DFT results

## TiNb2CN2 in P-3m1
PBE results
near-Fermi-level density of states (DOS, window half-width ≈ 0.4 eV): 0.436 states/eV per atom

## AuInSn2 in P-6m2
r2SCAN results
near-Fermi-level density of states (DOS, window half-width ≈ 0.4 eV): 0.428 states/eV per atom

## trigonal TiPtSe4 (titanium platinum selenide) in P-3m1, neutral v_Ti, 24-atom host supercell
rev-vdW-DF2 results
near-Fermi-level density of states (DOS, window half-width ≈ 0.4 eV): 0.390 states/eV per atom

## cubic HfAl2 intermetallic in Fd-3m, Au_Al, doped with 6.25% gold
r2SCAN results
near-Fermi-level density of states (DOS, window half-width ≈ 0.4 eV): 0.346 states/eV per atom

## jacutingaite (Pt2HgSe3)
PBE results
near-Fermi-level density of states (DOS, window half-width ≈ 0.4 eV): 0.198 states/eV per atom

## CoNiSi4 in R-3m, neutral Ni vacancy, 24-atom cell
LAK results
near-Fermi-level density of states (DOS, window half-width ≈ 0.4 eV): 0.212 states/eV per atom

## rhombohedral Ni3CuAl4 intermetallic in R-3m
MS2 results
near-Fermi-level density of states (DOS, window half-width ≈ 0.4 eV): 0.326 states/eV per atom

## Sn2Ge5Si in R3m, Bi substituting for Sn (next to 4 Ge), 25% Bi
LDA results
near-Fermi-level density of states (DOS, window half-width ≈ 0.4 eV): 0.218 states/eV per atom

## IrPd2NiGe2 in P21/m
r2SCAN results
remark: doubtful
near-Fermi-level density of states (DOS, window half-width ≈ 0.4 eV): 0.344 states/eV per atom

## Ga4N2PAs in P3m1
RPBE results
near-Fermi-level density of states (DOS, window half-width ≈ 0.4 eV): 0.074 states/eV per atom

## Ag2LuB6 in Cmmm
PBEsol results
near-Fermi-level density of states (DOS, window half-width ≈ 0.4 eV): 0.278 states/eV per atom

## antifluorite Mg2Sn in Fm-3m, Al substituting for Sn, 1 in 8
SCAN results
near-Fermi-level density of states (DOS, window half-width ≈ 0.4 eV): 0.151 states/eV per atom

## TaSi2C3 in P3m1, Al substituting for Ta, 1 in 4
PBE results
remark: doubtful: the average over energy may be far from the value at the Fermi level itself, and can even change the other way
near-Fermi-level density of states (DOS, window half-width ≈ 0.4 eV): 0.180 states/eV per atom

## orthorhombic Ti2HfCN2 in Immm, Bi_Ti, with 25% bismuth and -0.8% equibiaxial strain parallel to (100) in the ordered crystal's frame
LDA (VWN) results
near-Fermi-level density of states (DOS, window half-width ≈ 0.4 eV): 0.336 states/eV per atom

## Co2Ge in Pnma, As substituting for Ge, 25% As
LDA results
near-Fermi-level density of states (DOS, window half-width ≈ 0.4 eV): 0.976 states/eV per atom
near-E_F spin polarization: -28.91 %
net spin magnetisation per cell: 4.077 Bohr magnetons
maximum local spin moment: 0.708 Bohr magnetons

## hexagonal TaWMo2Se8 (tantalum tungsten molybdenum selenide) in P-6m2, Sb_Mo, doped with 16.7% antimony
PBE+D3(BJ) results
near-Fermi-level density of states (DOS, window half-width ≈ 0.4 eV): 0.288 states/eV per atom

## orthorhombic osmium diboride in Pmmn, neutral v_Os, 24-atom host supercell
revPBE results
near-Fermi-level density of states (DOS, window half-width ≈ 0.4 eV): 0.241 states/eV per atom

## monoclinic AgAl intermetallic in Pm
optB88-vdW results
near-Fermi-level density of states (DOS, window half-width ≈ 0.4 eV): 0.307 states/eV per atom

## L12 NbZn3 in Pm-3m
optB88-vdW results
near-Fermi-level density of states (DOS, window half-width ≈ 0.4 eV): 0.360 states/eV per atom

## tetragonal TaWC2 (tantalum tungsten carbide) in P4/mmm
r2SCAN results
near-Fermi-level density of states (DOS, window half-width ≈ 0.4 eV): 0.384 states/eV per atom
highest zone-center phonon frequency of the computed cell: 629.3 cm-1

## monoclinic TiPtSe2Te2 in Pm, neutral v_Se (next to 1 Pt and 2 Ti), 24-atom host supercell
PBE+D3(BJ) results
near-Fermi-level density of states (DOS, window half-width ≈ 0.4 eV): 0.372 states/eV per atom

## Zr2CS MAX phase in P63/mmc, N substituting for S, 25% N
PBEsol results
remark: doubtful: the average over energy may be far from the value at the Fermi level itself, and can even change the other way
near-Fermi-level density of states (DOS, window half-width ≈ 0.4 eV): 0.226 states/eV per atom

## orthorhombic Si2CGe in Pmn21, B_C, doped with 12.5% boron
GFN1-xTB (tight binding) results
near-Fermi-level density of states (DOS, window half-width ≈ 0.4 eV): 0.084 states/eV per atom

## In3GaGeTe5 in C2, P substituting for Te (site 5 of 5), 1 in 15
PBEsol results
near-Fermi-level density of states (DOS, window half-width ≈ 0.4 eV): 0.382 states/eV per atom

## hexagonal CrNiAs (chromium nickel arsenide) in P-62m, Si_As (next to 3 Cr and 6 Ni), 1 in every 9 substituted
PBE results
near-Fermi-level density of states (DOS, window half-width ≈ 0.4 eV): 0.613 states/eV per atom
near-E_F spin polarization: 23.21 %
net spin magnetisation per cell: 26.27 Bohr magnetons
maximum local spin moment: 2.724 Bohr magnetons

## trigonal PdTeSe in P3m1
vdW-DF-cx results
near-Fermi-level density of states (DOS, window half-width ≈ 0.4 eV): 0.435 states/eV per atom

## trigonal Co2NiSi6 (cobalt nickel silicide) in P-3m1, In_Si (next to 1 Co and 3 Ni), doped with 4.17% indium
PBEsol results
near-Fermi-level density of states (DOS, window half-width ≈ 0.4 eV): 0.268 states/eV per atom

## orthorhombic CoNiGe2 (cobalt nickel germanide) in Pmn21
PBEsol results
near-Fermi-level density of states (DOS, window half-width ≈ 0.4 eV): 0.458 states/eV per atom

## VW2NbS8 in P3m1, neutral S-on-W antisite (site 2 of 2), 36-atom cell
PBE results
near-Fermi-level density of states (DOS, window half-width ≈ 0.4 eV): 0.371 states/eV per atom
near-E_F spin polarization: -10.50 %
net spin magnetisation per cell: 2.506 Bohr magnetons
maximum local spin moment: 0.816 Bohr magnetons

## tetragonal KBi2 intermetallic in I41/amd, Sr_K, 12.5% Sr-doped, under +3.6% (001) epitaxial strain
PBEsol results
remark: doubtful
near-Fermi-level density of states (DOS, window half-width ≈ 0.4 eV): 0.471 states/eV per atom

## trigonal Zr6CN5 in P-3m1, neutral C_i, 36-atom host supercell
PBEsol results
near-Fermi-level density of states (DOS, window half-width ≈ 0.4 eV): 0.293 states/eV per atom

## orthorhombic CeNi2GaAs (cerium nickel gallium arsenide) in Fmm2
PBEsol results
near-Fermi-level density of states (DOS, window half-width ≈ 0.4 eV): 1.822 states/eV per atom